crystal  symmetry  method  hole effective mass (harmonic mean over directions) [m_0]  VRH shear modulus G [GPa]  E_Hill [GPa]  energy relative to the P-4m2 phase [meV/atom]  ν (Hill average)
Al2CO  I-42d  DFT (PBEsol)  1.280  78.23  201.7  -0.05  0.289